First-principles data

PW91+SOC run on rhombohedral Sb (No. 166), (0001) surface plane, 14.7 Å film finished: theoretical band gap Eg = 0.00 eV [measured: bulk Sb (amorphous): band gap 0.1 eV]
DFT-PBE run on Ta6C2N (P312), (11-20) surface, 5.4 Å film finished: work function = 3.76 eV